[r2SCAN-D4//PBE0-D3(BJ)] gas-phase reaction LaBr3 + NH3 → LaBr2(NH2) + HBr (remark: not checked against measurements): ΔH_298K for the reaction = 121.7 kJ/mol
[r2SCAN-D4//ωB97X-D3(BJ)] gas-phase ligand-exchange reaction SiBr4 + Al(CH3)3 → SiBr3CH3 + Al(CH3)2Br (remark: not checked against measurements): 298 K reaction enthalpy = -111.8 kJ/mol
[CCSD(T)//ωB97X-D3(BJ)] gas-phase reaction MoO2Br2 + Si(NH2)4 → MoO2(NHSi(NH2)3)Br + HBr, second reactant: a molecular model of an amino group; surface modeled: silicon nitride (remark: not checked against measurements; the pair has a much lower bound form, so the molecule may stay on the site instead; the new group bends back onto the metal, which a surface may not allow): 298 K reaction enthalpy = 5.2 kJ/mol
[CCSD(T)//PBE0-D3(BJ)] gas-phase reaction CH3CH(OH)CH2NCH2 → CH3CHOH + CH2NCH2 (remark: not checked against measurements): ΔH_298K of reaction = 319.1 kJ/mol